DFT results

Zr3Si3N8 (space group R3, rhombohedral), biaxial ε∥ = -1.5%, (0001) plane; PBEsol; volume 11.4 Å3/atom